Calculated properties

compound & symmetry & system & method & result \\
\hline
TiSnO4 & Cmmm & (010) surface & r2SCAN & energy of adsorption of CO at a metal or metalloid ion site -0.41 eV \\
Sr$_{3}$V$_{5}$O$_{12}$ & Ia$\bar{3}$d, No. 230 & (110)-oriented surface & r2SCAN+U & energy of adsorption of CO at a metal or metalloid ion site -1.03 eV \\
Fe$_{7}$Ti$_{3}$O$_{15}$ & P$\bar{1}$, No. 2 & (11$\bar{6}$)-oriented surface, on: cation & r2SCAN+U & energy of adsorption of CO at a metal or metalloid ion site -0.42 eV \\
Sr$_{3}$Fe$_{2}$O$_{5}$ & Immm, No. 71 & (001)-oriented surface & r2SCAN+U & energy of adsorption of CO at a metal or metalloid ion site -0.31 eV \\
VO & Pmmn, No. 59 & (010)-oriented surface, on: cation, u: V 3 & r2SCAN+U with 3 eV on V & energy of adsorption of CO at a metal or metalloid ion site -0.85 eV; energy of adsorption of H$_{2}$O at a metal or metalloid ion site -0.67 eV; relative energy of adsorption ΔE$_{ad}$(CO) − ΔE$_{ad}$(H$_{2}$O) at a surface metal or metalloid ion -0.18 eV \\
pyrophanite (MnTiO3) & R-3 & (01-12) surface, on: cation & r2SCAN+U & energy of adsorption of CO at a metal or metalloid ion site -0.42 eV; energy of adsorption of H$_{2}$O at a metal or metalloid ion site -1.06 eV; relative energy of adsorption ΔE$_{ad}$(CO) − ΔE$_{ad}$(H$_{2}$O) at a surface metal or metalloid ion 0.64 eV \\
mcbirneyite (Cu$_{3}$V$_{2}$O$_{8}$) & - & (011)-oriented surface, on: cation & r2SCAN+U & energy of adsorption of CO at a metal or metalloid ion site -0.26 eV; energy of adsorption of H$_{2}$O at a metal or metalloid ion site -0.75 eV; relative energy of adsorption ΔE$_{ad}$(CO) − ΔE$_{ad}$(H$_{2}$O) at a surface metal or metalloid ion 0.49 eV \\
AgGaO$_{2}$ & Pna2$_{1}$, No. 33 & (100)-oriented surface & r2SCAN & energy of adsorption of CO at a metal or metalloid ion site -0.82 eV \\
Mo$_{2}$O$_{3}$ & R$\bar{3}$c, No. 167 & (01$\bar{1}$2)-oriented surface, on: cation & r2SCAN+U & energy of adsorption of CO at a metal or metalloid ion site -1.16 eV; energy of adsorption of H$_{2}$O at a metal or metalloid ion site -1.37 eV; relative energy of adsorption ΔE$_{ad}$(CO) − ΔE$_{ad}$(H$_{2}$O) at a surface metal or metalloid ion 0.21 eV \\
MgV$_{3}$O$_{9}$ & C2/c, No. 15 & (11$\bar{2}$)-oriented surface & r2SCAN & energy of adsorption of CO at a metal or metalloid ion site -0.41 eV \\
orthorhombic Gd$_{2}$TiO$_{5}$ & - & (210)-oriented surface & r2SCAN+U & energy of adsorption of CO at a metal or metalloid ion site -0.39 eV \\
Ca$_{2}$Mn$_{3}$O$_{8}$ & C2/m, No. 12 & (31$\bar{1}$)-oriented surface & r2SCAN & energy of adsorption of CO at a metal or metalloid ion site -0.32 eV \\